Simulation summary

Within r2SCAN, the (10-11) surface plane of titanium iron nickel antimonide Ti2FeNiSb2 [No. 160] (Ti termination above Sb and Fe and, on the other side, Ni termination above Sb) is found to have a mean surface energy of 2.10 J/m² and a mean tensile surface stress averaged over directions of 1.5 N/m. The neutral point defect v_N in anosovite-type Ta3N5 (8f site at (0, 0.31, 0.07), N-rich conditions) was studied in r2SCAN, where its formation energy equals 2.91 eV. Within r2SCAN, the (100) surface plane of Mg4RhPd intermetallic [No. 123] (half a layer of Mg2Pd termination above Mg2Rh) is found to have a work function of 3.67 eV. Within r2SCAN, the chalcopyrite SnMgP2 (110) surface (SnMgP2 termination above SnMgP2) is found to have an outer atoms move out from slab middle (Mg) of -0.36 Å and an outer atoms move out from slab middle (Sn) of -0.43 Å. Within r²SCAN+rVV10 with HSE06 band edges, C on Sb's site in ZnSnSb2 [I-42d] (in the growth that favours it most) is found to have a formation energy with Fermi level in mid gap of 2.61 eV. Within HSE06, the (130) surface of BaCuScSe3 [Cmcm] (ending in Cu over Ba, from the bulk band edges) is found to have an ionization energy of 4.32 eV. Within DD-RSH-CAM, the point defect H_i in ZrSi2O6 [No. 15] is found to have a transition level above valence band (+1/-1) of 6.51 eV and a transition level below conduction band (+1/-1) of 2.67 eV. Within HSE06, the (010) surface plane of strontium calcium oxide SrCa4O5 [No. 12] (SrCa4O5 termination above SrCa4O5, from the bulk band edges) is found to have an ionization energy of 4.85 eV. The (001) surface of SrCuO2 [Cmcm] (ending in SrCuO2 over SrCuO2, from the bulk band edges) was studied in HSE06, where its ionization energy equals 4.59 eV. Within HSE06, the point defect v_Zn in magnesium zinc nitride MgZn2N2 [No. 164] is found to have a transition level above valence band (+4/-2) of 0.29 eV and a transition level below conduction band (+4/-2) of 1.16 eV. The point defect Cu_Hf in monoclinic HfO2 [No. 14] was studied in HSE06, where its emission width at 300 K (hole capture at charge -3) equals 0.71 eV. K3Dy2YTe6 [C2/m] was studied in r²SCAN+rVV10, where its nearest neighbours (Dy–Te) equals 3.09 Å, its nearest neighbours (Y–Te) equals 3.09 Å and its nearest neighbours (K–Te) equals 3.47 Å. The (100) surface plane of chromium phosphide CrP [No. 62] (P termination above Cr) was studied in r2SCAN, where its tensile surface stress averaged over directions equals 0.5 N/m. Within HSE06, a v_Se-v_Zn pair in zinc blende ZnSe [No. 216] (remark: the host may rearrange around v_Se–v_Zn(+2)) is found to have a transition level above valence band (+2/+1) of 0.07 eV and a transition level below conduction band (+2/+1) of 2.35 eV. Within r²SCAN+rVV10 with HSE06 band edges, S on Se's site in InSiSe3 [C2/m] (site 4i at 0.31 0 0.39, in the growth that favours it most) is found to have a formation energy with Fermi level in mid gap of 0.08 eV. Within r²SCAN with HSE06 band edges, the point defect S_O in B-type Sc2O3 [No. 12] (2a (0, 0, 0)) (remark: further charges may be stable) is found to have a zero phonon line (electron capture at charge +2) of 3.63 eV, a relaxation energy (electron capture at charge +2) of 2.87 eV, a mean phonon energy (electron capture at charge +2) of 39 meV, a lower bound on the Huang Rhys factor (electron capture at charge +2) of 72.8 and a classical barrier to nonradiative capture (electron capture at charge +2) of 0.05 eV.